Calculated properties

(2 3 0)-oriented Ca₂InSbN₄ surface [Pmn2₁]; r²SCAN; ionisation energy: 4.00 eV
Tl₆IO₁₂ [R3̄]; r²SCAN; intrinsic resistivity at 300 K: 21.2 μΩ·cm
CaNi₃Zn₂ [P6/mmm]; r2SCAN+rVV10; D_calc: 6.69 g/cm³; decomposition energy ΔEd (compound minus competing phases): -5 meV per atom; cohesive energy per atom: 3.62 eV/atom; D(EF): 0.53 per eV per atom
CaBeO₂ [P2₁2₁2₁]; HSE06; calculated electronic band gap: 7.15 eV